Within PBEsol+DMFT, a thin (100)-oriented layer of GaCo3 (roughly 7 angstroms thick) is found to have a calculated electronic band gap of 0.00 eV.

Within DFT (LDA), Au3Sb2(010) surface (Ibam) (film thickness 22.7 Å) is found to have a calculated electronic band gap of 0.00 eV.

Within DFT (LDA), a thin (010)-oriented layer of PdAg2F4 (with a thickness of about 9 Å, orientation given in the ordered crystal's own axes) is found to have a calculated electronic band gap of 1.07 eV.

Within hybrid DFT (HSE06), SnAg2Te3(010) surface (Fdd2) (film thickness 6.8 Å) is found to have a calculated electronic band gap of 0.00 eV. In the lab, bulk SnAg2Te3 (phase not stated) shows a band gap of 0.08 eV (electrical).

Within HSEsol, a thin (010)-oriented layer of ZnBaP (thickness ≈ 12 Å, indices referred to the ordered cell, Cd substituted for the outermost Zn) is found to have a calculated electronic band gap of 0.55 eV.

CoSr3C3N3 (P63/m) was studied in hybrid DFT (HSE06), where its calculated electronic band gap equals 1.74 eV.

Within hybrid DFT (HSE06), CuSc4Mg3(110) surface (P4/mmm) (film thickness 6.9 Å) is found to have a calculated electronic band gap of 0.00 eV.

Within HSEsol, BaAs2P(001) surface (C2/m) (film thickness 4.5 Å) is found to have a calculated electronic band gap of 0.78 eV.